DFT results

GGA-PBE predicts that the point defect Bi_Mo in a sheet of NbMoS₄ (with 25% bismuth and -1% equibiaxial strain in the sheet plane) has a thickness between the outermost atoms of 3.309 Å, a doped-site bond distance d_avg, averaged over the 6 nearest neighbours of 2.704 Å and a per-atom area change ΔA/A_0 of 0.000 %.

HSE06 gives the point defect V_O⁰ (next to 1 Co, 1 Ge and 2 Mg) in MgCoGeO₄ in Imma, #74 (periodic cell with 28 atoms) a calculated widest gap in the density of states around E_F of 2.301 eV, a calculated HOMO-LUMO gap of 2.301 eV, a M_tot per cell of 0.000 μB and a largest single-site spin moment (m_max) of 2.497 μB.